the reaction Rh(acac)(cod)* → Rh(cod)* + acac* on Rh(211) precovered with 11.2 H per nm², 1.78 nm² cell, acac: acetylacetonate, cod: 1,5-cyclooctadiene; harmonic transition-state theory on RPBE//rev-vdW-DF2 (remark: only an estimate, as no saddle converged; may be too fast, as any rise to the separated fragments isn't counted; the reactant is unbound in this method, so this means little); lg(k_fwd/s⁻¹) at 200 °C 13.0; lg(k_fwd/s⁻¹) at 300 °C 13.1; lg(k_fwd/s⁻¹) at 400 °C 13.1
surface step Ir(acac)3* → Ir(CH3C(O)CC(CH3)O)(acac)2* + H* on a slab of Ir(111) carrying 3.7 preadsorbed CH3 per nm², 1.61 nm² cell, acac: acetylacetonate; harmonic transition-state theory on rev-vdW-DF2 (remark: this method missed its lab check on clean surfaces' barriers; may be too fast, as any rise to the separated fragments isn't counted); lg(k_fwd/s⁻¹) at 200 °C 10.0; lg(k_fwd/s⁻¹) at 300 °C 10.6; lg(k_fwd/s⁻¹) at 400 °C 11.0
reaction Ni(CH3CH(CH2)NCHCHNCH(CH3)CH3)(iPr-dad)* → Ni(iPr-dad)* + CH3CH(CH2)NCHCHNCH(CH3)CH3* on Al-terminated NiAl(100), iPr-dad: 1,4-diisopropyl-1,4-diazabutadiene; harmonic transition-state theory on optB88-vdW//rev-vdW-DF2 (remark: the same calculation in rev-vdW-DF2 missed its lab check on barriers; the saddle has no imaginary mode on a rigid slab; DFT didn't follow the whole path); lg(k_fwd/s⁻¹) at 200 °C 4.6; lg(k_fwd/s⁻¹) at 300 °C 6.0; lg(k_fwd/s⁻¹) at 400 °C 7.0; log10 of the site-normalized backward rate constant in s⁻¹ at unit coverages, 300 °C -3.7
Al(CH3)3Cl* + RuCl(CO)3* -> Ru(CH3)Cl(CO)3* + Al(CH3)2Cl* on Al/Ru-terminated RuAl (110); harmonic transition-state theory on r2SCAN+rVV10//rev-vdW-DF2 (remark: the same calculation in rev-vdW-DF2 missed its lab check on barriers; the barrier may be far too high, as the path may not begin at the reactant's lowest pose; only an estimate, as no saddle converged; the slab's lower magnetic state isn't used); log10 of the forward rate constant in s⁻¹ at 200 °C, per site at unit coverages -2.7; log10 of the forward rate constant in s⁻¹ at 300 °C, per site at unit coverages 0.2; log10 of the forward rate constant in s⁻¹ at 400 °C, per site at unit coverages 2.2; log10 of the site-normalized backward rate constant in s⁻¹ at unit coverages, 300 °C -8.7
reaction Ru(CH2CHCHCH2)(CO)3* + O* → Ru(CO)3* + CH2CHCHCH2O* on Ru(0001) precovered with 10.1 O per nm², A = 1.59 nm²; harmonic transition-state theory on rev-vdW-DF2 (remark: this method missed its lab check on clean surfaces' barriers; a ligand is bound by another atom than usual; the barrier may be too low, as DFT didn't follow the whole path; a lower path may have been missed; only an estimate, as no saddle converged; may be too fast, as any rise to the separated fragments isn't counted); log10 of the forward rate constant in s⁻¹ at 200 °C, per site at unit coverages -10.8; log10 of the forward rate constant in s⁻¹ at 300 °C, per site at unit coverages -6.2; log10 of the forward rate constant in s⁻¹ at 400 °C, per site at unit coverages -2.9
reaction Hhfac* → hfac* + H* on Al/Cu-terminated θ-CuAl2(101), Hhfac: hexafluoroacetylacetone (enol), hfac: hexafluoroacetylacetonate; harmonic transition-state theory on RPBE//rev-vdW-DF2 (remark: the surface itself rearranges); lg(k_fwd/s⁻¹) at 200 °C 4.1; lg(k_fwd/s⁻¹) at 300 °C 5.6; lg(k_fwd/s⁻¹) at 400 °C 6.7; log10 of the site-normalized backward rate constant in s⁻¹ at unit coverages, 300 °C 4.6; reactive sticking coefficient at 300 °C (log10) -9.3
the reaction CH3CH2I* → CH2CH2I* + H* on Mo(110) precovered with 1.1 PhMe per nm², 1.75 nm² cell; harmonic transition-state theory on r2SCAN+rVV10//rev-vdW-DF2 (remark: the same calculation in rev-vdW-DF2 missed its lab check on clean surfaces' barriers; the path may rise further; only an estimate, as no saddle converged; further bonds break past the saddle); lg(k_fwd/s⁻¹) at 200 °C 11.5; lg(k_fwd/s⁻¹) at 300 °C 11.6; lg(k_fwd/s⁻¹) at 400 °C 11.7
elementary step Rh(CH2CHCH2)(CO)2* → Rh(CH2CHCH)(CO)2* + H* on the Rh-precovered (20.2 per nm²) Si-terminated RhSi(011) surface of MnP type, axes b < a < c, A = 1.58 nm²; harmonic transition-state theory on optB88-vdW//rev-vdW-DF2 (remark: the same calculation in rev-vdW-DF2 missed its lab check on clean surfaces' barriers; an adsorbed state may be short-lived; it may split as it lands; the barrier may be too high, as the path starts above the reactants' lowest state; may be too fast, as any rise to the separated fragments isn't counted); lg(k_fwd/s⁻¹) at 200 °C 5.0; lg(k_fwd/s⁻¹) at 300 °C 6.6; lg(k_fwd/s⁻¹) at 400 °C 7.7
CH3CCHC(CH2)O(a) → CH2C(O)CHC(a) + CH3(a) at the Al-terminated Ni2Al3(10-11) surface; harmonic transition-state theory on rev-vdW-DF2 (remark: this method missed its lab check on barriers); lg(k_fwd/s⁻¹) at 200 °C 3.4; lg(k_fwd/s⁻¹) at 300 °C 5.2; lg(k_fwd/s⁻¹) at 400 °C 6.4; log10 of the site-normalized backward rate constant in s⁻¹ at unit coverages, 300 °C -3.5
the reaction Ti(CH3)Cl3* → TiCl3* + CH3* on Si-terminated C54-TiSi2(111) precovered with 8.8 Si per nm², 1.36 nm² cell; harmonic transition-state theory on rev-vdW-DF2 (remark: this method missed its lab check on clean surfaces' barriers; may be too fast, as any rise to the separated fragments isn't counted); lg(k_fwd/s⁻¹) at 200 °C 9.6; lg(k_fwd/s⁻¹) at 300 °C 10.0; lg(k_fwd/s⁻¹) at 400 °C 10.3; reactive sticking coefficient at 300 °C (log10) -2.8
the reaction SiF3* → SiF2* + F* on Pt(111); harmonic transition-state theory on optB88-vdW//rev-vdW-DF2 (remark: the same calculation in rev-vdW-DF2 missed its lab check on barriers); lg(k_fwd/s⁻¹) at 200 °C -6.2; lg(k_fwd/s⁻¹) at 300 °C -2.9; lg(k_fwd/s⁻¹) at 400 °C -0.6; log10 of the site-normalized backward rate constant in s⁻¹ at unit coverages, 300 °C 10.7
the reaction SiF3CH3* → SiF2CH3* + F* on Ni/Si-terminated NiSi(010) (axes b < a < c); harmonic transition-state theory on optB88-vdW//rev-vdW-DF2 (remark: the same calculation in rev-vdW-DF2 missed its lab check on barriers); lg(k_fwd/s⁻¹) at 200 °C 3.2; lg(k_fwd/s⁻¹) at 300 °C 4.7; lg(k_fwd/s⁻¹) at 400 °C 5.8; log10 of the site-normalized backward rate constant in s⁻¹ at unit coverages, 300 °C 0.4; reactive sticking coefficient at 300 °C (log10) -7.9
the reaction SiH4* → SiH3* + H* on Si-terminated CoSi2(111) precovered with 5.4 Co per nm², 1.12 nm² cell; harmonic transition-state theory on r2SCAN+rVV10//rev-vdW-DF2 (remark: the same calculation in rev-vdW-DF2 missed its lab check on clean surfaces' barriers; may include the slab's own magnetism; an adsorbed state may be short-lived; it may split as it lands; no saddle was found on the path); lg(k_fwd/s⁻¹) at 200 °C 13.0; lg(k_fwd/s⁻¹) at 300 °C 13.1; lg(k_fwd/s⁻¹) at 400 °C 13.1